First-principles data

At the r²SCAN level, the recoil ejection of Ti from the surface of initially bare TiN(100), then modified (N replaced by O: 5.6 per nm²) (kick along the outward normal to the Ti atom, which has 3 Ti-N and 2 Ti-O bonds to the surface and lies 0.27 Å below the highest atom, 0.71 nm² cell at 0 K) shows an average Ti-N bond length to the surface before the kick of 2.04 Å, an average Ti-O bond length to the surface before the kick of 2.20 Å, a q_Bader of the kicked Ti (before the kick) of 1.68 e, a mean Bader charge ⟨q_N⟩ of its bonding partners before the recoil of -1.77 e and a mean Bader charge ⟨q_O⟩ of its bonding partners before the recoil of -1.43 e.